* FeNi₄Zn₃ (P4/mmm): PBEsol+DMFT largest lasting moment of a d shell in the paramagnet 2.415 μB, largest instantaneous moment of a d shell 2.679 μB
* Mn₃CuFe₆Al₆ (C2): PBEsol+DMFT largest lasting moment of a d shell in the paramagnet 1.333 μB, largest instantaneous moment of a d shell 2.400 μB, mass enhancement of the quasiparticles 1.935
* Ni₅Zn₂As(100) slab (I4/mmm), 3.6 Å thick: PBEsol+DMFT largest lasting moment of a d shell in the paramagnet 0.241 μB, largest instantaneous moment of a d shell 1.000 μB, mass enhancement of the quasiparticles 1.775
* TiMn4Sn (F-43m), neutral Sn-on-Ti antisite, 24-atom cell: PBEsol+DMFT largest lasting moment of a d shell in the paramagnet 1.044 μB, largest instantaneous moment of a d shell 2.221 μB
* VCuGa₂ (P4/mmm): PBEsol+DMFT largest lasting moment of a d shell in the paramagnet 0.297 μB, largest instantaneous moment of a d shell 1.914 μB
* FeCoAs₄ (P2/m): PBEsol+DMFT largest lasting moment of a d shell in the paramagnet 0.375 μB, largest instantaneous moment of a d shell 1.644 μB
* Cs3PdH5 (P4/mbm), neutral He interstitial, 36-atom cell: PBEsol+DMFT largest lasting moment of a d shell in the paramagnet 0.021 μB, largest instantaneous moment of a d shell 0.664 μB
* ZrTi₂C₃ (I4/mmm): PBEsol+DMFT largest lasting moment of a d shell in the paramagnet 0.000 μB, largest instantaneous moment of a d shell 1.480 μB, mass enhancement of the quasiparticles 1.028
* Cr₃Ge (Pm-3n), point defect Cd_{Ge}, substituted fraction x = 1/8: PBEsol+DMFT largest lasting moment of a d shell in the paramagnet 0.207 μB, largest instantaneous moment of a d shell 1.996 μB
* H₂MnPCO₆ (C2/m), point defect Cd_{Mn}, substituted fraction x = 1/4: PBEsol+DMFT largest lasting moment of a d shell in the paramagnet 4.886 μB, largest instantaneous moment of a d shell 4.897 μB
* La₂Cr₂CSi₂ (I4/mmm), point defect Sb_{Si}, 10% Sb substitution: PBEsol+DMFT largest lasting moment of a d shell in the paramagnet 0.687 μB, largest instantaneous moment of a d shell 2.029 μB
* Ti₃Sb (I4/mmm): PBEsol+DMFT largest lasting moment of a d shell in the paramagnet 0.600 μB, largest instantaneous moment of a d shell 1.753 μB
* BaCrNiAs₂ (I-4m2), point defect V_{Cr} (q = 0), periodic cell with 25 atoms: PBEsol+DMFT largest lasting moment of a d shell in the paramagnet 1.129 μB, largest instantaneous moment of a d shell 2.364 μB
* Fe₃Co₄Ge₂ (P-3m1), point defect Ga_{Ge}, substituted fraction x = 1/8: PBEsol+DMFT largest lasting moment of a d shell in the paramagnet 2.551 μB, largest instantaneous moment of a d shell 2.747 μB
* Rh₄CoNi₅ (C2/m): PBEsol+DMFT largest lasting moment of a d shell in the paramagnet 1.176 μB, largest instantaneous moment of a d shell 1.765 μB, mass enhancement of the quasiparticles 1.993
* Co3N (P6322), As substituting for N, 25% As: PBEsol+DMFT largest lasting moment of a d shell in the paramagnet 0.821 μB, largest instantaneous moment of a d shell 1.628 μB